Simulation summary

We ran DFT (r2SCAN) on Al5C3N (P63mc) (-1.5% biaxial strain parallel to (10-10)) and found that its lattice constant c is 21.36 Å, its density is 3.091 g/cm³, its mean distance to the nearest neighbour is 1.906 Å, its shortest distance from Al to its first shell of neighbours is 1.823 Å, its longest distance from Al to its first shell of neighbours is 2.099 Å and its strain normal to the (10-10) plane is 0.796 %. In experiments on unstrained Al5C3N (P63mc), the density is 3.039 g/cm³ (X-ray density, X-ray diffraction). In experiments on unstrained Al5C3N (hexagonal, P63mc), a = 3.287, c = 21.59 Å.

When AlCo3Y2 (R-3m) is calculated with DFT (r2SCAN) (remark: doubtful: two programs disagree under PBEsol), the lattice constant c is 11.58 Å.